First-principles data

Crystal, Case, Method, Remark, Optical permittivity along a, Optical permittivity along b, Optical permittivity along c
(001)-oriented BaTiO₃/BaSnO₃ perovskite superlattice, "2 and 2 cation planes in turn, stress-free, space group Amm2, pseudocubic axes a ≤ b", DFT (PBEsol), the same calculation in PBEsol on the r2SCAN+rVV10 structure missed its lab check; its symmetry isn't settled, 5.11, 5.11, 5.31